Computed values

Crystal  Case  Theory  Remark  Result
the reaction cyclo[CCCH(O)CHCHCH]* → CCHCHCHCH(C)O* on Ru(10-15)  -  rev-vdW-DF2  not checked against measurements  ΔE of reaction with adsorbates at infinite separation -0.41 eV
surface reaction SiOC(CH3)(CHC(CH3)(O))(ads) → acac(ads) + Si(ads) on Mo(110)  acac: acetylacetonate  RPBE//rev-vdW-DF2  not checked against measurements  ΔE of reaction with adsorbates at infinite separation -1.22 eV
dried amorphous SiO2, with strained, exposed Si and 1.4 free OH per nm²  reaction SnCl4 → SnCl3* + Cl* (opening one of the surface's Si-O bonds), 1.45 nm² cell  optB88-vdW//r2SCAN+rVV10  not checked against measurements; one patch of a glass that a learned potential made; the slab has a lower form  E(adsorbed products) − E(separated reactants) -2.41 eV